First-principles data

| Compound | Case | Method | Remark | ³⁵Cl A-tensor eigenvalue with the smallest absolute value [MHz] | ³⁵Cl principal hyperfine coupling constant of intermediate magnitude [MHz] | Largest-magnitude principal value of the ³⁵Cl hyperfine tensor [MHz] |
|---|---|---|---|---|---|---|
| 4H-silicon carbide | B–Cl defect pair (B_Si–Cl_C), 4H polytype, charge -1, spin 1/2, on the hexagonal site of C and the quasi-cubic site of Si, about C1 symmetry, nucleus: Cl with 2 Si at 2.14 to 2.44 Å and 1 B at 2.31 Å, part of the defect, 2.44 Å from the atom with the most spin | DFT-HSE06 | the isotropic part lacks core polarization; in a test radical the isotropic part was over 25% off the all-electron value | 40.1 | 40.2 | 49.0 |
| β-gallium oxide | C–Cl defect pair (C_O–Cl_O), charge 0, spin 1/2, on the O site with 3 Ga at a mean 1.91 Å and the O site with 4 Ga at a mean 2.01 Å, about Cs symmetry, nucleus: Cl with 3 Ga at 2.21 to 2.49 Å, part of the defect, 2.92 Å from the atom with the most spin | DFT-HSE06 | this charge is never the stable one; the isotropic part lacks core polarization; in a test radical the isotropic part was over 25% off the all-electron value | -0.64 | -1.07 | 6.40 |